DFT results

PBEsol run on SrCaPtAu (110) surface (F-43m), d_slab = 7.6 Å finished: theoretical band gap = 0.0 eV
HSE06+D3(BJ) run on TaWS2Te2 (P-6m2), substitutional Bi impurity at the Te site, 1 of 8 replaced finished: density of states within about 0.4 eV of the Fermi level = 0.376 states/eV per atom
LDA run on AlNbO4 (aluminum niobate) (P2/c), (001) slab, d_slab = 12.2 Å (remark: doubtful: it includes the strain energy of another functional's geometry) finished: surface energy = 1.7 J/m2
rev-vdW-DF2 run on Na2HfI6 (R-3), freestanding sheet, 3-layer-thick film finished: theoretical band gap = 2.3 eV